Compound; Functional; Remark; Result
cubic GaAs(100)/cubic BN(100) interface; r2SCAN+rVV10; -; "work of separation 2.17 J/m^2; shortest nearest-neighbor distance across the interface 1.89 Å; interface dipole barrier -1.28 eV"
cubic LaMg₂(111)/cubic PrH₂(111) interface; r2SCAN+rVV10; -; "work of separation 1.18 J/m^2; shortest nearest-neighbor distance across the interface 2.19 Å; CPD 0.25 eV"
Fd-3m ZrW2(110) on R3c BiFeO3(11-20); r2SCAN+rVV10; this method failed a lab check: work of separation; work of separation 4.45 J/m^2
trigonal PtSe₂(0001)/hexagonal Ru(0001) interface; r2SCAN+rVV10; -; "work of separation 1.88 J/m^2; shortest nearest-neighbor distance across the interface 2.44 Å; CPD -0.20 eV"
L12 ThRh₃(111)/rhombohedral Sb(0001) interface; r2SCAN+rVV10; -; "work of separation 2.34 J/m^2; shortest nearest-neighbor distance across the interface 2.53 Å; CPD -0.36 eV"
face-centered cubic Ag(100)/tetragonal TaRu(101) interface; r2SCAN+rVV10; -; "work of separation 2.83 J/m^2; shortest nearest-neighbor distance across the interface 2.68 Å; CPD -0.39 eV"
P63/mmc WSe2(0001) on Fd-3m ZnGa2O4(111); r2SCAN+rVV10; -; "work of separation 0.76 J/m^2; shortest nearest-neighbor distance across the interface 2.35 Å; interface dipole barrier -0.91 eV"
orthorhombic Sb₂Se₃(100)/orthorhombic Na₂S₅(110) interface; r2SCAN+rVV10; -; "work of separation 0.20 J/m^2; shortest nearest-neighbor distance across the interface 2.84 Å; interface dipole barrier 0.38 eV"